DFT results

[r2SCAN+rVV10] RuCu2Te3 (Cm, No. 8): volume per atom = 20.5 A^3/atom